* α-Al2O3 (space group R-3c), C on Al's site next to La on Al's site, charge 0, spin 1/2, about C1 symmetry, nucleus: O with 1 C at 1.34 Å, 2 Al at 1.90 to 2.10 Å and 1 La at 2.19 Å, 1.34 Å from the atom with the most spin: r2SCAN on HSE06 geometries quadrupolar coupling constant χ of oxygen-17 -8.45 MHz, Voronoi spin population of the atom 0.066 electrons
* HfSiO4 (space group I41/amd), La on Hf's site next to Ti on Hf's site, charge +1, spin 1, about C1 symmetry, nucleus: O with 1 Si at 1.66 Å and 2 Hf at 2.20 to 2.29 Å, 8.21 Å from the atom with the most spin: r2SCAN on HSE06 geometries (remark: the sign means little, as η is near 1) quadrupolar coupling constant χ of oxygen-17 3.95 MHz
* polar orthorhombic HfO2 (space group Pca21), complex of F replacing O and F replacing O, charge -1, spin 1/2, on the O site with 3 Hf at a mean 2.10 Å and the O site with 4 Hf at a mean 2.18 Å, about C1 symmetry, nucleus: O with 3 Hf at 2.02 to 2.18 Å, 2.18 Å from the atom with the most spin: r2SCAN on HSE06 geometries (remark: this charge is never the stable one; the electron may be partly the host's own) quadrupolar coupling constant χ of oxygen-17 1.76 MHz, Voronoi spin population of the atom 0.050 electrons
* m-ZrO2, Os replacing Zr, charge +1, spin 3/2, about C1 symmetry, nucleus: O with 1 Os at 1.90 Å and 2 Zr at 2.12 to 2.23 Å, 1.9 Å from the atom with the most spin: r2SCAN on HSE06 geometries quadrupolar coupling constant χ of oxygen-17 -4.01 MHz, Voronoi spin population of the atom 0.198 electrons
* ordered Hf0.5Zr0.5O2 (space group Pc), W replacing Hf, polar orthorhombic phase, Hf and Zr in alternate (001) planes, charge 0, spin 1, about C1 symmetry, nucleus: O with 1 Hf at 2.05 Å, 1 W at 2.12 Å and 1 Zr at 2.13 Å, 2.12 Å from the atom with the most spin: r2SCAN on HSE06 geometries quadrupolar coupling constant χ of oxygen-17 2.28 MHz, Voronoi spin population of the atom 0.059 electrons